Computed values

Compound & Symmetry & Case & Theory & Remark & Result \\
\hline
P adlayer on the Ni(111) surface & - & simulation cell of 0.85 nm² in the surface plane & rev-vdW-DF2 & - & work function (16.5 per nm²) 4.86 eV; mean Bader charge per adsorbate (16.5 per nm²) -0.03 e; work function (18.9 per nm²) 4.68 eV; mean Bader charge per adsorbate (18.9 per nm²) -0.02 e \\
pseudomorphic Al on monolayer MoS2 & - & 1 monolayer & r²SCAN+rVV10 & - & work function 3.72 eV; shortest distance from the first layer to substrate S 2.50 Å; Bader charge per atom of the first layer 0.35 e; magnitude of the top layer's Hirshfeld spin moment per atom 0.00 μB \\
initially bare Cu(110), after adsorbing 5.6 Cl per nm² & - & 0.72 nm² cell & r²SCAN+rVV10 & this method missed its lab check on level shifts & work function 5.99 eV; change in work function from the unmodified surface 1.45 eV \\
NbAs & I41md & free-standing 0.81 nm diameter [100] nanowire, 10 atoms per repeat, as Nb5As5 & RPBE on rescaled r²SCAN geometries & this method missed its lab check on elements' work functions & work function 4.02 eV \\
pseudomorphic Rh on Pd(111) & - & 3 monolayers & r²SCAN+rVV10 & the program warned about an electronic state; the slab's magnetism may be an artefact & work function 5.07 eV; shortest distance from the first layer to substrate Pd 2.73 Å; Bader charge per atom of the first layer 0.02 e; magnitude of the top layer's Hirshfeld spin moment per atom 0.33 μB; top layer's d-band centre relative to the Fermi level -1.82 eV \\
pseudomorphic Ti on Rh(110) & - & 2 monolayers & r²SCAN+rVV10 & the slab's magnetism may be an artefact & work function 3.77 eV; shortest distance from the first layer to substrate Rh 2.61 Å; Bader charge per atom of the first layer 0.81 e; magnitude of the top layer's Hirshfeld spin moment per atom 1.38 μB; top layer's d-band centre relative to the Fermi level 1.22 eV \\
WC (tungsten monocarbide) & P$\bar{6}$m2 & unsupported (0001) film with a thickness of 2.41 nm, made, 17-atomic-layer slab with two W-terminated surfaces & PBEsol on rescaled r²SCAN geometries & this method missed its lab check on elements' work functions & work function 5.03 eV \\
N/C54-TiSi$_2$(131) (atomic adlayer, Si/Ti-terminated surface, a < b < c) & - & simulation cell of 1.11 nm² in the surface plane & rev-vdW-DF2 & the surface itself rearranges; lies above a mixture of thinner and denser layers in rev-vdW-DF2 & work function (12.7 per nm²) 5.03 eV; mean Bader charge per adsorbate (12.7 per nm²) -2.06 e; work function (14.5 per nm²) 5.19 eV; mean Bader charge per adsorbate (14.5 per nm²) -2.04 e \\
single-atom Ti on a suspended graphene monolayer with a 21.8° misorientation tilt grain boundary built from pentagons and heptagons & - & as adsorbed, periodic sheet model with 96 atoms & r²SCAN+rVV10 & - & work function (on the atom's side) 3.74 eV \\
zirconium film strained to the in-plane lattice constant of monolayer WS$_2$ & - & 2-layer film & r²SCAN+rVV10 & - & work function 4.11 eV; shortest distance from the first layer to substrate S 2.61 Å; magnitude of the top layer's Hirshfeld spin moment per atom 1.08 μB; top layer's d-band centre relative to the Fermi level 1.48 eV \\
coherently strained Ru on Ni(110) & - & 2-layer film & r²SCAN+rVV10 & - & work function 4.79 eV; shortest distance from the first layer to substrate Ni 2.54 Å; Bader charge per atom of the first layer 0.00 e; magnitude of the top layer's Hirshfeld spin moment per atom 0.36 μB; top layer's d-band centre relative to the Fermi level -1.74 eV \\
Ir (iridium) & Fm$\bar{3}$m & unsupported (111) film with a thickness of 1.11 nm, made, 5-atomic-layer slab, ordered Cl adsorption on the top side at a coverage of 7.8 × 10¹⁴ atoms/cm² & r2SCAN & this method missed its lab check on elements' work functions & work function (mean of the top and bottom faces) 5.68 eV \\